Computed values

crystal  symmetry  case  theory  remark  result
GaN  -  Ni interstitial defect (Ni_i), μ_tot(q = +2) = 2 μB, μ_tot(q = +1) = 1 μB  HISS  -  mass-weighted structural difference ΔQ = (Σ mi ΔR_i²)^½ between charge states +2 and +1 4.48 amu^½ Å; max. atomic displacement, +2/+1 0.47 Å
monoclinic HfO2  -  Na replacing Hf (Na_Hf), total spin moment of 1 μB in the 0 charge state and 0 μB in the -1 charge state, with a metastable structure in the -1 charge state  HISS  -  mass-weighted structural difference ΔQ = (Σ mi ΔR_i²)^½ between charge states 0 and -1 5.30 amu^½ Å; max. atomic displacement, 0/-1 0.73 Å
α-quartz SiO2  P3221  Fe replacing Si (Fe_Si), μ_tot(q = -1) = 5 μB, μ_tot(q = -2) = 4 μB  r²SCAN  -  mass-weighted structural difference ΔQ = (Σ mi ΔR_i²)^½ between charge states -1 and -2 2.56 amu^½ Å; max. atomic displacement, -1/-2 0.21 Å
β-Si3N4  -  Pd replacing Si (Pd_Si), μ_tot(q = -1) = 3 μB, μ_tot(q = -2) = 2 μB  HISS  the spin is unsure  mass-weighted structural difference ΔQ = (Σ mi ΔR_i²)^½ between charge states -1 and -2 2.03 amu^½ Å; max. atomic displacement, -1/-2 0.16 Å
GaP  -  Au replacing Ga (Au_Ga), μ_tot(q = 0) = 2 μB, μ_tot(q = -1) = 1 μB  r²SCAN  the spin is unsure  mass-weighted structural difference ΔQ = (Σ mi ΔR_i²)^½ between charge states 0 and -1 2.05 amu^½ Å; max. atomic displacement, 0/-1 0.09 Å
AlN  -  C interstitial defect (C_i), total spin moment of 1 μB in the -1 charge state and 0 μB in the -2 charge state, with a metastable structure in the -1 charge state  HSE  -  mass-weighted structural difference ΔQ = (Σ mi ΔR_i²)^½ between charge states -1 and -2 1.23 amu^½ Å; max. atomic displacement, -1/-2 0.12 Å
Si  -  Bi at a substitutional site (Bi_Si), μ_tot(q = +1) = 0 μB, μ_tot(q = 0) = 1 μB  HISS  depends on the cell's size  mass-weighted structural difference ΔQ = (Σ mi ΔR_i²)^½ between charge states +1 and 0 0.24 amu^½ Å; max. atomic displacement, +1/0 0.02 Å
4H-SiC  P63mc  Mo on Si's site, on the quasi-cubic site of Si, net spin 2 μB at charge 0 and 3 μB at charge -1  HISS  the spin is unsure  mass-weighted structural difference ΔQ = (Σ mi ΔR_i²)^½ between charge states 0 and -1 0.65 amu^½ Å; max. atomic displacement, 0/-1 0.05 Å